[r²SCAN+U, Reuss's bound at 300 K] Al1 Cr1 Ni1 O4 [P4122, No. 91]: Reuss bulk modulus at 300 K by r2SCAN+U = 214.2 GPa
[r²SCAN+U, Reuss's bound at 300 K] MnO2 [Pbca]: Reuss bulk modulus at 300 K by r2SCAN+U = 201 GPa; vs experiment: MnO2 (phase not stated): bulk modulus 340 GPa (polycrystal, adiabatic, Birch-Murnaghan fit, initial density 4.31 g/cm3, shock-wave Hugoniot)